solid Si8H8O12 (SMILES O1[SiH]2O[SiH]3O[SiH]4O[SiH]1O[SiH]1O[SiH](O2)O[SiH](O3)O[SiH](O4)O1), R-3 molecular crystal with 1 formula unit in the primitive unit cell by r2SCAN+rVV10//rev-vdW-DF2 (remark: the same calculation in rev-vdW-DF2 missed its lab check on differences between like compounds) → static sublimation energy without vibrational contributions 124.1 kJ/mol, ΔH<sub>sub</sub>(298 K) 118.7 kJ/mol
solid Ta(C2H6Te)Cl5 (C2H6Te has SMILES C[Te]C), molecular crystal, space group Cmc21, 2 formula units per primitive cell by r2SCAN-D4//rev-vdW-DF2 (remark: the same calculation in rev-vdW-DF2 missed its lab check on differences between like compounds) → static sublimation energy without vibrational contributions 90.9 kJ/mol, ΔH<sub>sub</sub>(298 K) 86.0 kJ/mol, D4 vdW part of the vibrationless sublimation energy 51.1 kJ/mol